formula; system; functional; Nb-I internuclear distance for the bond broken in going from reactants to products [Å]; Nb-I Mayer bond order (bond broken by the reaction); H-O internuclear distance for the bond broken in going from reactants to products [Å]; H-O Mayer bond order (bond broken by the reaction); Nb-O internuclear distance for the bond formed in going from reactants to products [Å]; Nb-O MBO (bond formed on reaction)
the reactant complex of the gas-phase protolysis NbI5 + HCOOH → Nb(HCOO)I4 + HI; singlet; ωB97X-D3(BJ); 2.75; 1.02; 0.99; 0.86; 2.29; 0.26